Sc₃RhGa₃Ge₂ (P6̄2m, hexagonal)
functional: DFT-r2SCAN
unscreened Drude plasma energy: 2.79 eV
lowest of the three principal unscreened plasma energies: 2.69 eV
lowest plasmon energy: 15.61 eV
solar-weighted absorptance of an optically thick sample: 50 %
visible transmittance T_vis at a film thickness of 10 nm: 21 %
hyperbolic bandwidth: 0.00 eV

Ba₂P₃ (P2₁/c, monoclinic)
functional: r2SCAN+rVV10
bulk-to-shear modulus ratio: 1.85
compressional wave velocity: 3.97 km/s
transverse sound velocity: 2.23 km/s
average sound velocity: 2.48 km/s
Debye temperature (ΘD): 242 K
minimum lattice thermal conductivity κ_min: 0.51 W m⁻¹ K⁻¹

Mg5In (Cmmm)
functional: DFT-r2SCAN
shear modulus of elasticity: 22.4 GPa
elastic modulus (E): 57.3 GPa
Poisson's ratio ν: 0.28
density: 2.92 g/cm3
hydrostatic bulk modulus: 42.7 GPa
universal anisotropy: 0.19

YPdF₅ (P1̄, triclinic)
functional: DFT-r2SCAN
yttrium 4d occupation number per atom: 0.9
VBM-referenced center of mass of the occupied Y 4d partial DOS: -4.72 eV
palladium 4d occupation number per atom: 8.4
VBM-referenced center of mass of the occupied Pd 4d partial DOS: -1.12 eV
fluorine 2p occupation number per atom: 5.6
VBM-referenced center of mass of the occupied F 2p partial DOS: -4.18 eV

Li3Mg2RuO6 (C2/m)
functional: DFT-r2SCAN
distance to the convex hull: 0.0 meV per atom
cohesive energy per atom: 4.82 eV per atom
density: 4.04 g/cm3

Fe4OF6 (P42/nmc)
functional: r2SCAN+U
nearest-neighbour Fe–O distance: 2.03 Å
nearest-neighbour Fe–F distance: 2.12 Å

PbMnO₃ (P2/c, monoclinic)
functional: r2SCAN+U+rVV10
logarithmic volume derivative of the magnetic moment: -0.35
hydrostatic bulk modulus: 33.5 GPa

C₁₄H₁₂N₂O₄ (P1̄, triclinic)
functional: r2SCAN+rVV10
distance to the convex hull: 181 meV per atom
cohesive energy per atom: 5.20 eV per atom
density: 1.55 g/cm3

BaAg2SnGe (I4mm)
functional: DFT-r2SCAN
remark: metallic, and in good metals electrons carry most of the heat
bulk-to-shear modulus ratio: 2.01
compressional wave velocity: 3.67 km/s
transverse sound velocity: 2.01 km/s
average sound velocity: 2.24 km/s
Debye temperature (ΘD): 228 K
minimum lattice thermal conductivity κ_min: 0.50 W m⁻¹ K⁻¹

CaZnBi₂ (P4/nmm, tetragonal)
functional: r2SCAN+rVV10
nearest-neighbour Zn–Bi distance: 2.86 Å
Bi–Bi nearest-neighbor distance: 3.16 Å
nearest-neighbour Ca–Bi distance: 3.33 Å

Sr₂CuAg₂ (C2/m, monoclinic)
functional: DFT-r2SCAN
interband contribution to ε2 at 3 eV: 4.6
interband contribution to ε2 at 5 eV: 2.1

Sc₂(TeO₃)₃ (P6₃/m, hexagonal)
functional: DFT-HSE06
theoretical band-gap energy: 5.20 eV